HSE06 on r2SCAN geometries run on amorphous InGaZnO4 (cooled at 3 K/ps), H atom (of a hydroxyl; nearest O at 0.976 and 1.93 Å; its O has In at 2.22 Å (which has 6 O), In at 2.25 Å (6 O), Zn at 2.32 Å (5 O)) at interstitial H (charge +1; as a hydroxyl; nearest metals Zn at 2.3 Å, In at 2.7 Å, In at 2.7 Å, In at 2.8 Å and Zn at 3.0 Å) (remark: such values missed their lab check, which had only other elements; a learned potential made the glass) finished: ²H quadrupole coupling constant C_Q = 0.268 MHz, quadrupolar asymmetry parameter η_Q = 0.01